Calculated properties

InGaZnO4 (amorphous, quench rate = 270 K/ps), O atom (bonded to 1 In and 3 Zn; 3.16 Å from the defect) at interstitial H (charge -1; as a hydroxyl; nearest metals Zn at 2.4 Å, Zn at 2.5 Å, Ga at 2.5 Å, Zn at 2.9 Å and Zn at 3.1 Å); DFT-r2SCAN (remark: such values missed their lab check; a learned potential made the glass; metals trap two of the electrons, and in HSE06 such forms are almost never as stable as charge +1; the sign means little, as η is near 1); NQCC C_Q for ¹⁷O 1.39 MHz; η_Q 0.99